Calculated properties

We ran PET-MAD, anharmonic (SCPH), on a structure that the potential relaxed and DFT didn't on Ti3Sn2O10 [Cmm2] (temperature: 300) and found that its σ^A (300 K, SCPH, MLIP, no zero-point motion) is 0.28.